Within PET-OMat-S (machine-learned potential), monoclinic HgZn$_3$Se$_2$STe (space group Pm, #6) is found to have a polycrystalline shear modulus in the Voigt-Reuss-Hill approximation of 21.65 GPa, a polycrystalline Young's modulus (Hill) of 56.62 GPa, a maximum zone-centre vibrational frequency of the computational cell of 244.2 cm⁻¹, an enthalpy of mixing ΔH$_{mix}$ from the Pm end members Hg$_4$Se$_2$STe and Zn$_4$Se$_2$STe of 21.63 meV/atom, a Poisson's ratio from the Hill-averaged bulk and shear moduli of 0.308 and a longitudinal wave velocity of the polycrystalline aggregate of 3.688 km/s.

rhombohedral FeCsF$_6$ (space group R$\bar{3}$m, #166) was studied in HSE06 (remark: doubtful), where its theoretical bandgap equals 4.1 eV.